boron monoselenide (space group R3̄m), -2% biaxial strain in the (0001) plane
functional: rev-vdW-DF2
cell volume per atom: 15.8 Å3/atom

LiICl₂ (space group P6₃/mmc)
functional: r2SCAN+D3(BJ)-ATM
cell volume per atom: 26.7 Å3/atom

CoCu2 (space group P-62m)
functional: r2SCAN+rVV10
cell volume per atom: 11.2 Å3/atom

MoPd₆Al (space group P4/mmm)
functional: r2SCAN+rVV10
cell volume per atom: 14.6 Å3/atom

Lu2Cl3I3 (space group P-6)
functional: PBEsol
cell volume per atom: 32.5 Å3/atom

Sr₂Au (space group I4/mmm)
functional: SevenNet-l3i5 (machine-learned potential)
cell volume per atom: 36.6 Å3/atom

Al₆P₃SbAs₂ (space group Cm)
functional: r2SCAN+D3(BJ)-ATM
cell volume per atom: 22.4 Å3/atom

CSi₇ (space group R3m)
functional: PBEsol
cell volume per atom: 17.5 Å3/atom